First-principles data

According to r²SCAN, Pb3Ca5 [P6_3/mcm] has an electronic density of states near the Fermi level (within about 0.4 eV) of 0.596 states/eV per atom.
According to HSE, MgVO3 [Cmcm] (remark: doubtful) has a calculated largest Eg near the Fermi energy of 4.027 eV.
According to HSE, neutral interstitial Se (Se_i) in ordered Hg0.25Zn0.75S0.25Se0.75 [P1] (32-atom supercell, elemental reference states) has a defect formation enthalpy ΔHf of 2.0 eV.
At the r²SCAN level, neutral interstitial Y (Y_i) in RuY6I10 [P-1] (34-atom supercell, elemental reference states) shows a defect formation enthalpy ΔHf of 0.6 eV.